ScYNa₂S₄ in P2/m; r2SCAN meta-GGA; electrons per atom (filled shells, Y 4d): 1.8; electrons per atom (filled shells, Sc 3d): 1.5; electrons per atom (filled shells, S 3p): 5.0; band centre from the valence band top (filled shells, S 3p): -1.73 eV
In₄Mg₃Ba₂ in Cmce; r2SCAN meta-GGA; electrons per atom (filled shells, Ba 5p): 6.0; band centre from the Fermi level (filled shells, Ba 5p): -13.96 eV; electrons per atom (filled shells, In 5s): 1.5; band centre from the Fermi level (filled shells, In 5s): -5.21 eV; electrons per atom (filled shells, In 5p): 2.9; band centre from the Fermi level (filled shells, In 5p): -1.91 eV